{"compound": "Ca-Pd-Bi compound CaPd2Bi2", "space_group": "P2_1/m, no. 11", "method": "r2SCAN meta-GGA", "mean Bader basin volume (Ca) [Å³]": 15.5, "mean Bader basin volume (Pd) [Å³]": 23.8, "mean Bader basin volume (Bi) [Å³]": 30.5}
{"compound": "Y-Rh-Ga compound YRhGa6", "space_group": "P4/mmm, no. 123", "method": "r2SCAN meta-GGA", "mean Bader basin volume (Y) [Å³]": 17.2, "mean Bader basin volume (Rh) [Å³]": 19.8, "mean Bader basin volume (Ga) [Å³]": 17.8}
{"compound": "Pd14PtTe (palladium platinum telluride)", "space_group": "Amm2, no. 38", "method": "r2SCAN meta-GGA", "mean Bader basin volume (Pd) [Å³]": 15.1, "mean Bader basin volume (Pt) [Å³]": 17.1, "mean Bader basin volume (Te) [Å³]": 17.1}
{"compound": "RbNa6BiO6 (rubidium sodium bismuth oxide)", "space_group": "R-3m, no. 166", "method": "r2SCAN meta-GGA", "mean Bader basin volume (Rb) [Å³]": 27.9, "mean Bader basin volume (Na) [Å³]": 8.6, "mean Bader basin volume (Bi) [Å³]": 13.6, "mean Bader basin volume (O) [Å³]": 18.8}
{"compound": "EuCrF6 (europium chromium fluoride)", "space_group": "Fm-3m, no. 225", "method": "r2SCAN+U", "mean Bader basin volume (Eu) [Å³]": 15.7, "mean Bader basin volume (Cr) [Å³]": 7.4, "mean Bader basin volume (F) [Å³]": 16.6}
{"compound": "Sc8PtAu2", "space_group": "C2/m", "method": "r2SCAN meta-GGA", "mean Bader basin volume (Sc) [Å³]": 14.0, "mean Bader basin volume (Pt) [Å³]": 43.1, "mean Bader basin volume (Au) [Å³]": 40.1}
{"compound": "ordered In0.5Ga0.5F2", "space_group": "C2/c, no. 15", "method": "r2SCAN meta-GGA", "mean Bader basin volume (In) [Å³]": 30.1, "mean Bader basin volume (Ga) [Å³]": 6.6, "mean Bader basin volume (F) [Å³]": 14.2}
{"compound": "C3H2KN5O5", "space_group": "P21/c", "method": "r2SCAN+rVV10", "mean Bader basin volume (K) [Å³]": 19.5, "mean Bader basin volume (C) [Å³]": 6.0, "mean Bader basin volume (O) [Å³]": 14.8, "mean Bader basin volume (N) [Å³]": 11.6, "mean Bader basin volume (H) [Å³]": 2.9}
{"compound": "TmPdZn", "space_group": "P-62m", "method": "r2SCAN meta-GGA", "mean Bader basin volume (Tm) [Å³]": 15.6, "mean Bader basin volume (Pd) [Å³]": 23.5, "mean Bader basin volume (Zn) [Å³]": 17.1}
{"compound": "Hf4Mn3Co", "space_group": "P2/m", "method": "r2SCAN meta-GGA", "mean Bader basin volume (Hf) [Å³]": 16.4, "mean Bader basin volume (Mn) [Å³]": 18.0, "mean Bader basin volume (Co) [Å³]": 18.7}
{"compound": "Ag3P2S8", "space_group": "P-3m1", "method": "r2SCAN+rVV10", "mean Bader basin volume (Ag) [Å³]": 17.6, "mean Bader basin volume (P) [Å³]": 9.9, "mean Bader basin volume (S) [Å³]": 29.3}
{"compound": "Sr-La-Cu compound SrLa2Cu2", "space_group": "P4/mbm, no. 127", "method": "r2SCAN meta-GGA", "mean Bader basin volume (Sr) [Å³]": 26.1, "mean Bader basin volume (La) [Å³]": 29.5, "mean Bader basin volume (Cu) [Å³]": 29.0}